## (101) face of α-cristobalite (SiO$_{2}$) bearing 4.9 single silanols (≡Si–OH) per square nanometre, reaction O-H* + Ti(OEt)4 → O-Ti(OEt)3* + EtOH (first ligand exchange), calculated in a cell of 1.63 square nanometers
r2SCAN+rVV10 results
ε$_{HOMO}$ of the starting slab relative to the vacuum level: -8.31 eV
lowest unoccupied eigenvalue of the slab prior to the step (E$_{vac}$ = 0): -1.60 eV
surface-normal dipole of the simulation cell at the TS minus that of the surface before reaction (positive outwards): 0.45 e Å